According to r2SCAN ΔSCF, an O atom (neighbours Zn at 2.01 Å (which has 5 O), In at 2.12 Å (6 O), In at 2.17 Å (6 O), In at 2.23 Å (5 O); 2.52 Å from the defect) at an O vacancy holding two H (charge 0; as two H on metals; the missing O was bonded to 1 In, 1 Ga and 1 Zn; nearest metals Zn at 1.9 Å, Ga at 1.9 Å, In at 2.3 Å, Zn at 3.4 Å and Zn at 3.5 Å) in amorphous In-Ga-Zn oxide (In:Ga:Zn = 5:1:6) (remark: not checked against measurements; a learned potential made the glass) has an EB(O 1s) − ⟨EB(O 1s, defect-free film)⟩ of -0.39 eV.
At the RPBE//rev-vdW-DF2 level, the surface reaction MoO₂F₂_ads → MoO₂F_ads + F_ads on single-crystal Mo(111) (remark: no saddle, as the path falls straight to the products) shows a barrier along the proposed path, relative to the adsorbed reactant of 0.26 eV and a peak energy of the proposed reaction pathway with respect to the gaseous reactant of -3.59 eV.
At the HSE06 on r2SCAN+rVV10 geometries level, a free-standing (0001) film of 3 cation layers cut from wurtzite (P63mc) ZnO (2×2 cell, with 1 × (O²⁻ added on the positive face and O²⁻ taken off on the negative face) per 36 Å² cell) (remark: not checked against measurements; the k-mesh can miss a band edge) shows an electron affinity χ of the positively poled surface, referenced to the bulk conduction band minimum of 5.01 eV and an electron affinity of the P− face measured from the bulk EC of 5.12 eV.
At the HSE06 on r2SCAN+rVV10 geometries level, a SrTiO₃–CaTiO₃ perovskite superlattice with (001) orientation (1 and 1 cation planes in turn, stress-free, space group Pmc21) (remark: not checked against measurements) shows a calculated E_gap of 3.87 eV.
According to ωB97M-V//r2SCAN+rVV10, the reaction O-H* + Hf(NEtMe)4 → O-Hf(NEtMe)3* + HNEtMe (first ligand exchange) on hydroxylated α-Al2O3(0001), with 5.1 terminal OH and 5.1 bridging OH per nm² (surface cell area 1.37 nm²) (remark: r2SCAN+rVV10 missed its lab check on barriers; no saddle was found; the barrier from the intact adsorbed state is unknown) has an effective energy barrier including the desorption step (largest climb from any state to any later state) of 0.58 eV.
At the HSE06 on r2SCAN+rVV10 geometries level, perovskite-type BaSnO₃ ((001) film at 0% biaxial strain, space group Pm-3m) (remark: not checked against measurements) shows a calculated E_gap of 2.63 eV.
According to DFT (r2SCAN), the C(S)–V(W) pair in 2H-WS₂ (P6₃/mmc) (2H phase, at the experimental lattice parameters, q = -2) (remark: such values missed their lab check, which had only other elements) has an initial-state chemical shift of the tungsten 4f binding energy for one atom 3.1 Å from the centre of the defect, referenced to the perfect lattice of -1.14 eV, an initial-state chemical shift of the sulfur 2p binding energy for one atom 3.1 Å from the centre of the defect, referenced to the perfect lattice of -1.02 eV, an initial-state chemical shift of the sulfur 2p binding energy for one atom 3.4 Å from the centre of the defect, referenced to the perfect lattice of -1.89 eV, an initial-state S 2p BE shift vs. pristine bulk (one atom at 3.6 Å from the defect center, lower-valued of 2 distinct environments there) of -1.03 eV, an initial-state S 2p core-level binding energy shift relative to the pristine crystal for an atom 3.6 Å from the defect center (higher value of 2 inequivalent site types at that distance) of -0.92 eV and an initial-state W 4f BE shift vs. pristine bulk (one atom at 3.7 Å from the defect center, lower-valued of 2 distinct environments there) of -0.92 eV.
According to HSE06 ΔSCF on r2SCAN+rVV10 geometries, a Ta atom (in CH3Cl3Ta; bonded to C and 3 Cl, and to 2 O of the surface) of the adsorbed product of the step O-TaCl4* + AlMe3 → O-TaMeCl3* + AlMe2Cl (earlier: TaCl5 binds at O-H and loses Cl as HCl) on (101) surface of α-cristobalite SiO₂ with a single-silanol density of 4.9 nm⁻² (coverage = 0.61/nm2) (remark: not checked against measurements; the product may have lower forms; less sure for a transition metal in a compound) has a Ta 4f7/2 core-level shift with respect to Ta bound to 5 Cl atoms in gaseous TaCl₅ of -0.99 eV.
According to r2SCAN ΔSCF, the point defect Sb(B) in c-BAs (charge +2, atom: B with 4 As at 2.05 to 2.08 Å, 3.5 Å from the defect) (remark: such values missed their lab check, which had only other elements) has a B 1s core-level shift relative to the perfect crystal of 0.87 eV, an initial-state B 1s binding-energy shift with respect to the pristine crystal of 0.90 eV and a ΔEB(B 1s) due to final-state effects (vs. the pristine host) of -0.03 eV.
At the HSE06+rVV10 on r2SCAN+rVV10 geometries level, single W atom on freestanding monolayer h-BN with one B vacancy (remark: not checked against measurements; assumes that the spin changes freely; leaving the opening costs more) shows a through-sheet diffusion barrier from where the atom lands of 1.48 eV.
According to DFT (r2SCAN), a Zn atom (with a share of the trapped electrons; neighbours O at 1.94, 2.03 and 2.13 Å; nearest metal Zn at 2.40 Å; 3.83 Å from the defect) at an O vacancy holding one H (charge -1; as H on metal; the missing O was bonded to 2 In and 2 Zn; nearest metals Zn at 1.8 Å, In at 2.0 Å, In at 2.3 Å, Zn at 2.4 Å and Zn at 3.3 Å) in amorphous In-Zn oxide (In:Zn = 1:3) (remark: a learned potential made the glass; it may ionize in a larger cell; metals trap two of the electrons, and in HSE06 such forms are almost never as stable as charge +1) has a change in s-orbital occupation in the atomic sphere relative to the same atom in the defect-free structure of 0.10.
According to rev-vdW-DF2, cyclo[CH2CH2CH2CH2CH2] adsorbed on Si-terminated TaSi2(10-12) has a longest intra-adsorbate C-C bond length of 1.55 Å.
According to LAK on r2SCAN geometries, a Ga atom (bonded to 4 O; 3.62 Å from the defect) at interstitial H (charge -1; as H on metal; nearest metals Zn at 1.7 Å, Zn at 1.8 Å, Zn at 1.9 Å, In at 3.3 Å and In at 3.3 Å) in amorphous In-Ga-Zn oxide (In:Ga:Zn = 5:1:3) (remark: such values missed their lab check; a learned potential made the glass; usually not the lowest form at this charge) has a ⁷¹Ga quadrupole coupling C_Q (eQV_zz/h) of -9.7 MHz.
At the scalar-relativistic r2SCAN level, an isolated pair of neutral Br and Mo atoms (lowest electronic state found, positive if the Mo end is positive) shows a dipole moment at R = 1.3 Å of -0.76 D, a dipole moment at R = 1.4 Å of -0.27 D, a dipole moment at R = 1.5 Å of 0.48 D, a dipole moment at R = 1.6 Å of 0.73 D, a dipole moment at R = 1.8 Å of 1.30 D and a dipole moment at R = 2 Å of 2.05 D.
At the hybrid DFT (HSE06) level, IrIn3 (Pnma) (r2SCAN structure, axes c < a < b) shows a ⟨vF⟩ of 6.58 ×10⁵ m/s.
At the ωB97M-V/SMD//B3LYP-D4 level, the transition state in the aqueous cleavage of the Ge-H bond of GeH(SiH3)2-H (a cluster model of SiGe) by water (3 further explicit waters, in pure water, direct path with no adduct; at this point: Ge-O forms, Ge-H breaks and 4 H transfers) shows a WBI(Ge–H_leaving) of 0.53, a partial charge on the central Ge from IAO population analysis of 0.27 e, an IAO partial charge of the leaving hydrogen atom of -0.30 e and a Wiberg bond order (WBO) of the forming germanium–oxygen bond of 0.36.